Calculated properties

Task: estimate the HSE06 on r²SCAN+rVV10 geometries result for a (111) superlattice of perovskite CaTiO3 and CaHfO3 (3 and 1 cation planes in turn, stress-free) (remark: not checked against measurements).
Answer: excess energy over a mechanical mixture of 0.75 perovskite CaTiO3 and 0.25 perovskite CaHfO3 50.2 meV per formula unit